Simulation summary

SiF2N(CH3)2/C54-TiSi2(111) (Si-terminated) / optB88-vdW//rev-vdW-DF2 (remark: the same calculation in rev-vdW-DF2 missed its lab check) / formation energy relative to CH4(g), NH3(g), SiH4(g), HF(g) and H2(g) -2.48 eV
cubic IrAl (No. 221), F_Al center / PBEsol + defect scattering theory (remark: not checked against measurements; may not be converged with the cell's size; spin-orbit coupling would change it) / dρ_0/dc (c → 0) 11.6 μΩ cm per at.%
AlN, Mg_Al center, charge 0, spin 1/2, about C3v symmetry, nucleus: Al with 4 N at 1.89 to 1.90 Å, 2.87 Å from the atom with the most spin / r2SCAN on HSE06 geometries (remark: rough, as it's sensitive to the k-mesh; the isotropic part lacks core polarization) / isotropic component of the aluminum-27 hyperfine interaction 5.83 MHz / axial hyperfine coupling constant b of ²⁷Al with A∥ = a + 2b 0.40 MHz
SiCl4 adsorbed on amorphous InGaZnO4 with 6.9 OH per nm², coverage 0.86 per nm², reacted: split into SiCl3 (on O) and Cl (on Ga), 1 Si-Cl bond opened / ωB97M-V//r2SCAN+rVV10 (remark: not checked against measurements; one small patch, and a learned potential made the glass; the surface is metastable, as it has a lower form; other products may be lower) / E_ads for reactive adsorption from the gas phase (negative if exothermic) -2.59 eV
ion-pair production in the gas phase (e + TeO2Br2 → TeOBr2⁺ + O⁻ + e) / ωB97M-V//ωB97X-D3(BJ) (remark: not checked against measurements; unsure, as CCSD(T) disagrees) / thermodynamic threshold energy at 0 K 10.39 eV
Rh(CH2CHCHCH2)Cp adsorbed on Rh(111) / detailed balance with unit sticking on r2SCAN+rVV10//rev-vdW-DF2 (remark: the same calculation in rev-vdW-DF2 missed its lab check on binding energies; some starts fell apart, so it may be short-lived; the slab's lower magnetic state isn't used) / desorption rate constant at 200 °C, log10(k/s⁻¹) -17.4 / desorption rate constant at 300 °C, log10(k/s⁻¹) -11.3 / desorption rate constant at 400 °C, log10(k/s⁻¹) -7.1
combined attack of HF and H3O⁺ on a Si(NH2)3-NHCH3 cluster representing SiCN with Si–N bond rupture in aqueous medium, 3 further explicit waters, etchant at 1 mol/L, its parts already together, associative path / PBE0-D3(BJ)/SMD//B3LYP-D4 (remark: this method missed its lab check; probably overstates the barrier, as another protonated group would leave first; ωB97M-V's Si-N barriers are far below those from measured etch rates) / Δ‡G at 25 °C (greatest increase from the reactants or any preceding local minimum) 44.9 kJ/mol / base-10 logarithm of the per-bond Eyring rate in s⁻¹ at 25 °C and a pre-associated etchant concentration of 1 mol L⁻¹ 4.9
a free-standing (11-20) film of 6 cation layers cut from wurtzite (P63mc) ZnO, bare / one-shot HSE06 on r2SCAN+rVV10 orbitals and geometries (remark: not checked against measurements) / γ_surf (mean of both faces) 1.04 J/m² / energy above the bulk wurtzite phase (P63mc) 315.3 meV per cation
diamond cubic Si (Fd-3m), Sn on Si's site next to interstitial H, net spin 0 μB at charge +1 and 1 μB at charge 0, in a metastable form at charge 0 / DFT-HSE06 (remark: one charge is never the lowest (negative U); such energies were too low in their lab check) / vertical defect-to-conduction-band transition energy, initial charge 0 0.17 eV / Eem for hole capture at q = 0 (vertical, if radiative) 0.97 eV / vertical absorption energy for exciting a valence band electron to the defect at charge +1 1.11 eV
gas-phase bond fission of GaF2Cl yielding GaFCl + F / ωB97M-V//ωB97X-D3(BJ) (remark: not checked against measurements) / bond cleavage energy at 0 K 5.11 eV
hydrogen at the coincidence-lattice interface of molybdenum (110) with the titanium-terminated (111) face of TiN, one solute atom per 0.98 nm², matched at 14:13 surface cells, rotated by 0.8°, TiN strained by 0.2% and -2.7% / DFT-PBEsol (remark: the same calculation in r2SCAN missed its lab check; an idealized interface, with no sites tried inside the TiN) / ΔW_sep per solute atom (Rice-Wang), solute on the TiN fracture surface, negative for embrittlement -0.84 eV
cubic Nb (No. 229), V_Nb center / PBEsol + defect scattering theory / dρ_0/dc (c → 0) 4.96 μΩ cm per at.%
clean Ir(111), I atom (bonded to Si, and to Ir of the surface; one of 2 alike) of intact adsorbed SiH2I2, coverage 0.98 per nm² / RPBE ΔSCF on r2SCAN+rVV10 geometries (remark: its lab check passed, but had no case like this; at best metastable, as a reacted form is lower) / I 3d5/2 core-level binding energy (CLBE, Fermi-level reference, aligned to one measured peak) 620.49 eV
a-Si3N4 with 4.3 NH2/nm² and 4.3 NH/nm², tetrakis(dimethylamido)hafnium adsorbed on a full inhibitor layer of pivalic acid (bound by tBuCOOH + NH2* → C5H9O2* + NH3; 3.4 per nm²), 1.16 nm² cell / r2SCAN+rVV10 (remark: not checked against measurements; one patch of a glass that a learned potential made; the slab has a lower form) / adsorption energy for molecular (undissociated) adsorption, negative if favorable -0.65 eV
dissociative attachment process e + IrOCl3 → O⁻ + IrCl3 in the gas phase / B2GP-PLYP-D3(BJ)//ωB97X-D3(BJ) (remark: not checked against measurements) / thermodynamic threshold energy at 0 K 2.87 eV
(101)-oriented α-cristobalite SiO2 with 4.9 × 10¹⁴ surface Si-CH3 groups/cm², C atom (in C4F6; bonded to 2 C and F) of reacted hexafluorobutadiene (turned into C5H3F6 (with CH3 from the slab, on Si)), coverage 0.61 per nm² / PBEsol ΔSCF on r2SCAN+rVV10 geometries (remark: not checked against measurements; other products may be lower) / core-level C 1s binding-energy shift (relative to C bonded to 2 C and F in gaseous C4F6) -1.58 eV
the gas-phase reaction SnH3(SMe) → SnH2 + MeSH / CCSD(T)//PBE0-D3(BJ) (remark: not checked against measurements) / ΔH_rxn at 298 K 121.9 kJ/mol
wurtzite GaN doped with 16.7% In on the cation sites, (0001) film at +3% biaxial strain, one quasi-random Ga40In8N48 cell / r2SCAN+rVV10 / calculated density 6.087 g/cm3 / effective IR-active phonon frequency for E ⊥ c 492 cm^-1 / ω_eff,∥ of the polar phonons (∥ c) 487 cm^-1
a-HfO2 with a surface OH coverage of 6.7 per nm², reaction [C4H9O3P]H* + Hf(MeCp)2Me(OMe) → [C4H9O3P]Hf(MeCp)2(OMe)* + CH4 (Hf(MeCp)2Me(OMe) = methoxo(methyl)bis(methylcyclopentadienyl)hafnium) at a full inhibitor layer of butylphosphonic acid (bound by BuPO3H2 + OH* → PC4H10O3* + H2O; 3.3 per nm²), less one molecule per cell,, 1.19 nm² cell / r2SCAN+rVV10 (remark: not checked against measurements; one patch of a glass that a learned potential made) / final-state energy with products adsorbed, relative to reactants at infinite separation -2.31 eV / net reaction energy with reactants and products at infinite separation -2.09 eV
c-BN, N_i center, charge 0, spin 1/2, about D2 symmetry, nucleus: B with 4 N at 1.55 to 1.56 Å, 6.03 Å from the atom with the most spin, mean of 4 alike / r2SCAN on HSE06 geometries (remark: in a test radical the isotropic part was over 25% off the all-electron value) / isotropic component of the boron-11 hyperfine interaction 2.23 MHz / dipolar hyperfine coupling T of ¹¹B (A∥ = a_iso + 2T) 0.10 MHz
gaseous Ta(NMe2)5, name: pentakis(dimethylamido)tantalum (PDMAT) / PBE0-D3(BJ)//ωB97X-D3(BJ) (remark: not checked against measurements; the ion is at best metastable) / adiabatic electron affinity EA_ad -0.21 eV / vertical detachment energy of the anion 0.32 eV
amorphous gallium zinc oxide with an atomic Ga:Zn ratio of 2:1, O atom (bonded to 2 Ga and 1 Zn; 3.76 Å from the defect) at interstitial H (charge -1; as a hydroxyl; nearest metals Ga at 2.5 Å, Ga at 2.5 Å, Zn at 2.6 Å, Zn at 2.7 Å and Ga at 3.1 Å) / HSE06 on r2SCAN geometries (remark: such values missed their lab check; a learned potential made the glass; metals trap two of the electrons, and in HSE06 such forms are almost never as stable as charge +1; includes a lasting rearrangement of the glass) / ¹⁷O QCC (C_Q) -3.92 MHz
the aqueous equilibrium [Sn(OH)4(H2O)2] + H3PO4 ⇌ [Sn(H2PO4)(OH)3(H2O)2] + H2O, ligand, in any protonation state: phosphate / ωB97M-V/SMD//B3LYP-D4 with 12 explicit outer waters plus a DLPNO-CCSD(T) correction found without them (remark: not checked against measurements, and ωB97M-V/SMD's mean absolute error on binding constants is 1.8 log units) / log Keq at 25 °C 4.2
gaseous AlCl2(OiPr), name: dichloro(isopropoxo)aluminium / ωB97M-V//ωB97X-D3(BJ) / cation energy change on optimisation from the neutral molecule's geometry -0.79 eV
4H-SiC, (V_Si + H_i) complex, 4H polytype, charge 0, spin 3/2, on the hexagonal site of Si, about C3v symmetry, nucleus: Si with 4 C at 1.85 to 1.89 Å, 1.85 Å from the atom with the most spin, mean of 3 alike / r2SCAN on HSE06 geometries (remark: a state with opposed spins is lower; not HSE06's ground state; the isotropic part lacks core polarization) / ²⁹Si a_iso 10.6 MHz / axial component b of the ²⁹Si hyperfine tensor (A∥ = a + 2b) 0.11 MHz
NH3 adsorbed on the bare (111) facet of Ni, coverage 1.20 per nm², intact / r2SCAN+rVV10 / adsorption-induced deformation energy of the surface 0.10 eV / adsorbate preparation energy 0.01 eV / interaction energy of the deformed adsorbate and surface -1.17 eV / adsorption energy contribution from nonlocal vdW correlation -0.17 eV / change in vibrational zero-point energy (ZPE) due to adsorption 0.10 eV / harmonic wavenumber of the highest-frequency adsorbate mode 3534 cm^-1
Ta2O5 (amorphous), one He atom, at one cell's lowest site, centred 2.79 Å from the nearest atom of the undisturbed glass, closest contact He to O 2.80 Å / r2SCAN on r2SCAN+rVV10 geometries (remark: not checked against measurements; a learned potential made the glass) / solution energy (relative to the free gas, negative if bound) 0.02 eV
bare Co(0001), reaction WCl5 → WCl4* + Cl*, 0.84 nm² cell / rev-vdW-DF2//r2SCAN+rVV10 (remark: r2SCAN+rVV10 missed its lab check on barriers; its electronic state is in doubt) / activation barrier relative to the adsorbed state 0.13 eV
electron-impact ion-pair formation from gas-phase CF3CH2CHF2 yielding rearranged CHF2CH2⁺ and the CF3⁻ anion, parent molecule: 1,1,1,3,3-pentafluoropropane / ωB97M-V//ωB97X-D3(BJ) (remark: not checked against measurements) / thermodynamic threshold energy at 0 K 9.92 eV
hexagonal La2O3 (P-3m1), Mn on La's site, net spin 3 μB at charge +1 and 4 μB at charge 0, in a metastable form at charge 0 / r2SCAN + one-dimensional multiphonon theory with HSE06 coupling (remark: one charge is never the lowest (negative U); the host also self-traps holes; from an extrapolated curve; such values missed their lab check badly, and real capture can be far faster) / σp (direct multiphonon, 300 K, q = 0) 1.3e-15 cm²
aqueous-phase scission of the germanium–silicon bond in GeH(OH)2-SiH3 (a molecular model for SiGe) by the F⁻ ion, 3 further explicit waters, etchant at 1 mol/L, an alternative to the lowest path found, direct path with no adduct / r2SCAN-D4/SMD//B3LYP-D4 (remark: this method missed its lab check; ωB97M-V's barriers for Ge and SiGe are far above those from measured etch rates) / Δ‡G at 25 °C (greatest increase from the reactants or any preceding local minimum) 126.8 kJ/mol
SiCl2(a) → SiCl(a) + Cl(a) on the Ru(0001) facet / RPBE//rev-vdW-DF2 (remark: not checked against measurements) / reaction energy at infinite separation of the adsorbed species -0.71 eV